First-principles data

When the reaction Ru(C2H5)(CO)2* → Ru(C2H5)(CO)* + CO* on Ru(10-11) is calculated with rev-vdW-DF2, the transition-state Ru–C bond length for the bond being broken is 2.79 Å, the imaginary frequency of the transition state (magnitude, rigid slab) is 69 1/cm, the net QTAIM charge on the adsorbate in the transition state is -0.72 e and the E_ZPE(TS) − E_ZPE(IS) is -0.02 eV.
We ran HSE06 on r2SCAN geometries on an O atom (bonded to 1 In, 1 Ga and 1 Zn; 3.20 Å from the defect) at interstitial H (charge -1; as a hydroxyl; nearest metals Ga at 2.3 Å, Ga at 2.5 Å, In at 2.7 Å, In at 2.9 Å and Ga at 2.9 Å) in amorphous InGaZnO4 generated with a cooling rate of 3 K/ps (remark: such values missed their lab check; a learned potential made the glass; it may ionize in a larger cell; metals trap two of the electrons, and in HSE06 such forms are almost never as stable as charge +1; includes a lasting rearrangement of the glass) and found that its ¹⁷O quadrupolar coupling constant C_Q is 4.87 MHz.
We ran optB88-vdW//r2SCAN+rVV10 on the reaction Hf(NMe2)4 → C8H23HfN4* + H* (by C-H scission; Hf(NMe2)4 = tetrakis(dimethylamido)hafnium) at a full inhibitor layer of (dimethylamino)trimethylsilane (bound by SiMe3(NMe2) + H* → SiC3H9* + C2H7N; 2.5 per nm²) on disordered RuO2 layer on Ru(0001), with 3.8 OH per nm² (a model of ruthenium's native oxide) (1.57 nm² cell) (remark: not checked against measurements; its electronic state is in doubt; one patch of a glass that a learned potential made) and found that its energy of the transition state with respect to the separated reactants is 0.53 eV, its activation barrier relative to the adsorbed state is 1.45 eV, its transition-state energy difference between the inhibited and uninhibited surfaces (inhibited − uninhibited, each at its best site) is 2.45 eV and its energy of the adsorbed products relative to the separated reactants is -0.07 eV.
We ran r2SCAN ΔSCF on r2SCAN+rVV10 geometries on a C atom (in C3H7Cl3MoO; bonded to H, O and 2 C) of the adsorbed product of the step O-MoCl4* + iPrOH → O-MoCl3(OiPr)* + HCl (earlier: MoCl5 binds at O-H and loses Cl as HCl) on α-cristobalite SiO2(101) slab with single (Q3) silanols at a coverage of 4.9 nm⁻² (adsorbed at an areal density of 0.61/nm²) (remark: its lab check passed, but had no case like this; the product may have lower forms) and found that its C 1s BE (vs. E_vac of the adsorbate-free surface, one-point calibration to experiment) is 292.39 eV.
When a boron interstitial defect in monoclinic hafnium oxide (P21/c) (total spin moment of 0 μB in the +3 charge state and 1 μB in the +2 charge state, with a metastable structure in the +3 charge state) is calculated with DD-r2SCAN (remark: one charge is never the lowest (negative U); from an extrapolated curve; such values missed their lab check), the E(q = +2, R_eq of q = +3) − E(q = +2, R_eq of q = +2) is 1.80 eV and the electron–phonon coupling strength (Huang–Rhys factor) in charge state +2, from the geometry of charge state +3 is 37.
We ran harmonic transition-state theory on optB88-vdW//rev-vdW-DF2 on the formation of one Al adatom and one surface-bound acac ligand from Al(acac) adsorbed on Mo(111) (acac: acetylacetonate) (remark: the same calculation in rev-vdW-DF2 missed its lab check on barriers; DFT didn't follow the whole path) and found that its 200 °C forward rate constant, log10(k/s⁻¹) is 4.7, its 300 °C forward rate constant, log10(k/s⁻¹) is 6.2, its 400 °C forward rate constant, log10(k/s⁻¹) is 7.3 and its log10 of the reverse rate constant in s⁻¹ at 300 °C, per site at unit coverages is 5.3.
We ran rev-vdW-DF2 on CHC adsorbed on Ir(111) precovered with 4.8 CH3C per nm² (1.03 nm² cell) and found that its shortest C-Ir distance (adsorbate C, surface Ir) is 1.91 Å, its C–C bond length in the adsorbate is 1.35 Å and its intramolecular C–H bond length of the adsorbed species is 1.09 Å.
We ran HSE06-D3(BJ)//r2SCAN+rVV10 with a ωB97M-V cluster correction on the etch step (*Si)2(*SiCl)Si• + IF5(g) → (*Si)2(*SiCl)SiF + IF4(g) (the dangling bond taking F from IF5) on Si(100)-(2×1):Cl with one Cl on each dimer atom (surface unit cell of 1.18 nm²) (remark: not checked against measurements) and found that its binding energy of the reactant on the surface before reaction (negative if bound) is -0.27 eV and its ΔE_r from isolated reactants to desorbed products is -1.81 eV.
We ran optB88-vdW//r2SCAN+rVV10 on the reaction Ru(acac)3 → Ru(acac)2* + acac* (Ru(acac)3 = tris(acetylacetonato)ruthenium) on amorphous Ta2O5 surface with an OH density of 4.7 nm⁻² (1.27 nm² surface unit cell) (remark: r2SCAN+rVV10 missed its lab check on barriers; a lower path may exist; crowded by its periodic images; one patch of a glass that a learned potential made; other bonds change too; the saddle may be that of another motion; the slab has a lower form) and found that its activation barrier relative to the adsorbed state is 2.36 eV and its energy of the transition state with respect to the separated reactants is 0.23 eV.
When dissociative electron attachment to gas-phase W(CO)(PH3) yielding rearranged W(PH3)⁻ and CO is calculated with ωB97M-V//ωB97X-D3(BJ) (remark: not checked against measurements), the thermodynamic threshold energy at 0 K is -0.81 eV.